A (11-20) slab of Pt2NiCuAl5 [P3m1] (4.0 Å thick film) was studied in PBEsol, where its density of states N(E) averaged over approximately EF ± 0.2 eV equals 0.539 states/eV per atom. Within RPBE, a (110)-oriented slab of LiRuGa2 (roughly 11 Å in thickness, outermost Ga sites occupied by In) is found to have a density of states N(E) averaged over approximately EF ± 0.2 eV of 0.538 states/eV per atom. Within r2SCAN, the (110) surface of MgTaN2 [P4/mmm] (8.7 Å film) is found to have a density of states N(E) averaged over approximately EF ± 0.2 eV of 0.160 states/eV per atom. A (110) slab of IrO2 [Pa-3] (8.6 Å thick film) was studied in LDA, where its density of states N(E) averaged over approximately EF ± 0.2 eV equals 0.676 states/eV per atom.